According to r²SCAN, NbCo2Ni in R-3m (remark: doubtful) has a frequency of the lowest Γ-point optical mode (negative values denote imaginary frequencies) of 126.9 1/cm.

According to PET-OMat-S (machine-learned potential), Nb8Ge in Fmmm has a frequency of the lowest Γ-point optical mode (negative values denote imaginary frequencies) of 78.78 1/cm.

According to PBEsol, Ta4Nb5 in P-3m1 has a frequency of the lowest Γ-point optical mode (negative values denote imaginary frequencies) of 63.69 1/cm.

According to PET-OMat-S (machine-learned potential), MnCoPtGa in F-43m has a frequency of the lowest Γ-point optical mode (negative values denote imaginary frequencies) of 157.9 1/cm.

According to PBEsol, Na5BrI4 in I4/mmm has a frequency of the lowest Γ-point optical mode (negative values denote imaginary frequencies) of 25.18 1/cm.

At the PBEsol level, TaMo3C2N2 in P-6m2 shows a frequency of the lowest Γ-point optical mode (negative values denote imaginary frequencies) of 128.1 1/cm.

According to PET-OMat-S (machine-learned potential), WMoSi2 in P4mm has a frequency of the lowest Γ-point optical mode (negative values denote imaginary frequencies) of 192.8 1/cm.

According to SevenNet-0 (machine-learned potential), Mn5Rh in P-62m has a frequency of the lowest Γ-point optical mode (negative values denote imaginary frequencies) of 128.0 1/cm.